Simulation summary

AlZr2N MAX phase by GGA-PBEsol => shear modulus 101 GPa, Young's modulus 247 GPa
spinel calcium ferrite by r²SCAN+U => density 4.20 g/cm³, energy above competing phases 84 meV/atom; vs measured: CaFe2O4 (Pnma): density 4.68 g/cm³
monoclinic Nb5KTe8 (No. 12) by r²SCAN+rVV10 => energy of formation -0.6 eV/atom
MgCo2Mn2O8 (Imm2) by HSE => computed band gap 3.0 eV
α-CrSr2O4 by r²SCAN => bulk modulus 143 GPa
monoclinic Mg2TeO5 (No. 15) by r²SCAN => strongest Raman line above 50 cm⁻¹ 756 cm⁻¹, scattering efficiency of the strongest Raman line above 50 cm⁻¹ 252.3 10⁻⁹ per cm and steradian, scattering efficiency of all the Raman lines above 50 cm⁻¹, longitudinal ones aside 438.1 10⁻⁹ per cm and steradian, share of the strongest Raman line in the spectrum's area 58 %, highest vibration at Γ, without the longitudinal shift 768 cm⁻¹
orthorhombic In2SrSe4 (No. 70) by r²SCAN+rVV10 => net moment 0.0 μB/atom
Er2Si4CN6 (P21/c) by HSE => free path beyond which half of the heat is carried at 300 K by the Boltzmann equation in HSE06 4.1 nm, mean lattice thermal conductivity with one isotope of each element at 300 K by the Boltzmann equation in HSE06 2.62 W/(m K), share of the heat-carrying phonons' scattering that is by four-phonon collisions at 300 K by the Boltzmann equation in HSE06 15.6 %, lattice thermal conductivity in its best direction at 300 K by the Boltzmann equation in HSE06 2.93 W/(m K)
ErCuO2 (R-3m) by HSE => volume 15 Å³/atom
cubic perovskite NbBaO3 by r²SCAN, from the optical spectrum => plasma energy of the free electrons 4.67 eV
tetragonal niobium arsenide (No. 109), (114)-oriented surface by r²SCAN => surface energy 2.0 J/m2
Mn2AlCr3Se8 (R-3m), (01-12) surface by r²SCAN => surface energy 0.7 J/m2
Heusler TiFe2Si by r²SCAN, harmonic => lowest optical phonon at Γ (negative if imaginary) by r2SCAN 314 cm⁻¹, highest phonon at Γ without the LO shift by r2SCAN 354 cm⁻¹, lowest phonon among the waves that double the cell (negative if imaginary) by r2SCAN 207 cm⁻¹, most imaginary phonon (negative, or 0 if there is none) by r2SCAN 0 cm⁻¹, top of the phonon spectrum by r2SCAN 470 cm⁻¹, mean phonon frequency by r2SCAN 298 cm⁻¹
orthorhombic GaMg2SbN4 (No. 31), (010)-oriented surface by r²SCAN => surface energy 1.3 J/m2
orthorhombic lithium carbide (No. 71) by r²SCAN+rVV10 => density 1.36 g/cm³, energy above competing phases 20 meV/atom, cohesive energy 4.73 eV/atom; vs measured: density 1.31 g/cm³ (orthorhombic, X-ray)
Cd2Ge2AsP3 (C2) by perturbation theory (r²SCAN) => electronic permittivity, as AMSET was given it 11.5